PBE run on CoHf₄Sb₂ (space group I4/mcm) finished: volume = 22 Å³/atom
HSE06@PBE run on YGa₇P₈ (space group P3m1) finished: theoretical smallest direct gap = 1.923 eV